{"compound": "BaAgS2O8", "space_group": "C2/m", "method": "r²SCAN", "TN [K]": 14, "mean-field ordering temperature [K]": 128, "paramagnetic Curie temperature θp [K]": -125, "spin wave (SW) bandwidth WSW [meV]": 67, "maximum magnon velocity v_max [km s⁻¹]": 52}